Calculated properties

Na2CdSnS4 in C2
functional: HSE06, corrected for spin-orbit coupling
theoretical band-gap energy: 3.06 eV